Computed values

We ran r2SCAN+rVV10 on perovskite SrTiO3 with 4 Ba for Sr in 8 formula units (one quasi-random cell, (111) film at +2% biaxial strain, space group Cc) (remark: not checked against measurements; for one orientation of the dopants) and found that its strain energy relative to the stress-free cell is 46.7 meV per formula unit and its mean in-plane stress (positive if tensile) is 5.8 GPa.
When the second transition state in the aqueous cleavage of the Ge-Si bond of GeH(SiH3)F-SiH3 (a cluster model of SiGe) by HF (3 further explicit waters, etchant at 1 mol/L, associative path; at this point: Ge-Si breaks and H transfer) is calculated with B3LYP-D4/C-PCM, the Ge-Si distance (bond to the leaving group) is 3.427 Å and the magnitude of the imaginary frequency is 407 cm-1.
When an O vacancy holding one H (charge -1; with two electrons trapped on metals) in amorphous InGaZnO_x (In/Ga/Zn molar ratio 1/1/4) is calculated with r2SCAN meta-GGA (remark: not checked against measurements; a learned potential made the glass; without the cell's charged background, about 0.2 eV higher per unit of positive charge; with the core hole its sign may differ; most sites may ionize in a larger cell; some sites include a lasting rearrangement of the glass; most sites are probably less stable than at charge +1), the initial-state O 1s binding-energy shift (averaged over the O within 4 Å of the defect, relative to the same atoms without it, mean over 12 sites) is -0.05 eV, the initial-state O 1s binding-energy shift (averaged over the O within 4 Å of the defect, relative to the same atoms without it, lowest of 12 sites) is -0.18 eV and the initial-state O 1s binding-energy shift (averaged over the O within 4 Å of the defect, relative to the same atoms without it, highest of 12 sites) is 0.13 eV.
We ran ωB97M-V//ωB97X-D3(BJ) on the gas-phase oxygen atom transfer reaction PtCl2(CO) + N2O → PtOCl2(CO) + N2 (remark: this method missed its lab check on activation energies; strong spin-orbit coupling is left out) and found that its activation enthalpy at 298 K (from separated reactants, singlet path) is 106.9 kJ/mol.
We ran HSE06 hybrid DFT on Sb on the Si site (SbSi) in hafnon (HfSiO4) (remark: a charge may not be stable; this method missed its lab check on levels) and found that its emission width at 300 K (hole capture at charge 0) is 0.83 eV.
We ran rev-vdW-DF2 on r2SCAN+rVV10 geometries on one Re atom on a free-standing 1H-WSe2 monolayer with a top-bottom Se vacancy pair at the closest possible separation (remark: the same calculation in r2SCAN+rVV10 missed its lab check) and found that its energy relative to an adatom on the pristine sheet (at its deepest site) is -3.73 eV and its energy relative to an adatom on the pristine sheet (at the transition state for passing through) is -2.46 eV.
We ran r2SCAN meta-GGA on vacancy-compensated Sr-doped Pca2₁ HfO2, Sr on 3.12% of cation sites and vacancies on 1.56% of O sites (stress-free, one quasi-random Hf31SrO63 cell, uniform polarization reversal with oxygen crossing the cation planes, through Pbcm) (remark: the same calculation in r2SCAN+rVV10 missed its lab check; real films switch at far lower fields) and found that its intrinsic coercive field from the path's steepest slope (forward) is 19.3 MV/cm and its intrinsic coercive field from the path's steepest slope (backward) is 18.7 MV/cm.
We ran PBE0-D3(BJ)//ωB97X-D3(BJ) on the gas-phase ion-pair formation e⁻ + Ge(OH)(dmamp) → Ge(dmamp)⁺ + OH⁻ + e⁻ (dmamp: 1-dimethylamino-2-methyl-2-propoxo) (remark: not checked against measurements) and found that its thermochemical threshold energy at 0 K is 7.88 eV.